Calculated properties

Cu(110) (Fm-3m) on top of AlF3(01-12) (R-3c)
functional: r²SCAN+rVV10 with HSE06 band edges
remark: this method failed a lab check: a barrier's change between two metals on one substrate
n-type Schottky barrier: 2.01 eV
p-type Schottky barrier: 8.74 eV

AuAl2/Si(001) contact
functional: r2SCAN
specific interfacial energy: 1.16 J/m²

O interstitial at the TiN/Si interface with TiN(111) ∥ Si(111), sheet concentration of 1.95×10¹⁴ atoms/cm²
functional: HSE06
remark: another sort of site lies lower; the contact is strongly strained; a lone dopant may differ; an idealized interface; the same calculation in r2SCAN failed its lab check
energy of an interstitial in Si away from the interface, relative to the main interface site: 1.10 eV
interstitial site energy at the interface, referenced to the main interface site: 0.00 eV
ΔE(X_Si, interface) vs. main interface site: 0.01 eV
energy of an interstitial in bulk TiN relative to the main interface site: 6.74 eV

crystalline HfMoN2 electrode on a-HfO2, with 7 O/nm² at the interface
functional: r²SCAN with HSE06 band edges
remark: a learned potential made the glass; doubtful
p-type Schottky barrier: 2.783 eV

Cu3TaS4(110) (P-43m)/WS2(0001) (P6_3/mmc) stack
functional: r²SCAN+rVV10
interface separation energy: 0.38 J/m²
minimum distance across the interface d_min: 2.20 angstrom
interface dipole: 0.46 eV

a-Be2La2O5/Si3Ge
functional: r2SCAN
remark: a learned potential made the glass; this method failed its lab check
insulator density: 5.302 g/cm³
electronic contribution to the insulator's dielectric constant: 3.806

hydrogen interstitial at the NiSi(101)/Si(111) interface, sheet concentration of 0.97×10¹⁴ atoms/cm²
functional: r2SCAN
remark: an idealized interface; this method failed its lab check
E_seg (from bulk Si): -1.77 eV
impurity segregation energy (interface minus bulk NiSi): -1.06 eV
change in electron barrier height upon doping: 0.11 eV

interface between Ba(110) and SiO2(101) (α-cristobalite type)
functional: r²SCAN+rVV10
interlayer distance at the interface: 2.09 angstrom

ScGe(001) (Cmcm) on top of Pr2O2Se(0001) (P-3m1)
functional: r²SCAN+rVV10 with HSE06 band edges
remark: this method failed a lab check: a barrier's change between two metals on one substrate; 4f levels left out
n-type Schottky barrier: 1.03 eV
p-type Schottky barrier: 1.97 eV

interface between Sb(0001) and HfO2(101) (tetragonal zirconia type)
functional: r²SCAN+rVV10
remark: this method failed a lab check: a work of adhesion's change between two substrates
work of interfacial separation per unit area: 0.34 J/m²
metal–substrate work of adhesion Wa (not exceeding 2σ_metal): 0.34 J/m²
θc: 82 °

GeAsSe(001) (Pnna)/Na2Se(110) (Fm-3m) stack
functional: r²SCAN+rVV10
interface separation energy: 0.25 J/m²
minimum distance across the interface d_min: 3.00 angstrom
interface dipole: 0.36 eV

W5Si3(110) (I4/mcm)/TiO2(100) (P4_2/mnm) stack
functional: r²SCAN+rVV10
minimum distance across the interface d_min: 1.95 angstrom
interface dipole: -0.80 eV